{"compound": "RaSr4Ti5O15", "space_group": "P4/mmm", "method": "r2SCAN + spin-orbit coupling", "r2SCAN band gap with spin-orbit coupling [eV]": 2.16}
{"compound": "ZnBeSi2N4", "space_group": "I-4", "method": "r2SCAN + spin-orbit coupling", "r2SCAN band gap with spin-orbit coupling [eV]": 4.04}
{"compound": "WMoO6", "space_group": "P21/c", "method": "r2SCAN + spin-orbit coupling", "r2SCAN band gap with spin-orbit coupling [eV]": 0.88}
{"compound": "CaCoNpO6", "space_group": "P-31c, #163", "method": "r2SCAN + spin-orbit coupling", "r2SCAN band gap with spin-orbit coupling [eV]": 0.27}
{"compound": "Sn(SCN)F", "space_group": "Pnma, #62", "method": "r2SCAN + spin-orbit coupling", "r2SCAN band gap with spin-orbit coupling [eV]": 2.97}
{"compound": "Bi4Nb2O11", "space_group": "P-1, #2", "method": "r2SCAN + spin-orbit coupling", "r2SCAN band gap with spin-orbit coupling [eV]": 2.64}
{"compound": "Rb2K2HgAs2", "space_group": "R-3m, #166", "method": "r2SCAN + spin-orbit coupling", "r2SCAN band gap with spin-orbit coupling [eV]": 0.99}
{"compound": "Li2AgRhCl6", "space_group": "R3, #146", "method": "r2SCAN + spin-orbit coupling", "r2SCAN band gap with spin-orbit coupling [eV]": 1.72}
{"compound": "spinel Y2ZnS4", "method": "r2SCAN + spin-orbit coupling", "r2SCAN band gap with spin-orbit coupling [eV]": 1.06}
{"compound": "Cs2K3TlCl6", "space_group": "C2/m", "method": "r2SCAN + spin-orbit coupling", "r2SCAN band gap with spin-orbit coupling [eV]": 4.34}
{"compound": "SrMgAsH", "space_group": "P4/nmm, #129", "method": "r2SCAN + spin-orbit coupling", "r2SCAN band gap with spin-orbit coupling [eV]": 1.64}
{"compound": "C2H2BrN3", "space_group": "Pbca, #61", "method": "r2SCAN + spin-orbit coupling", "r2SCAN band gap with spin-orbit coupling [eV]": 4.93}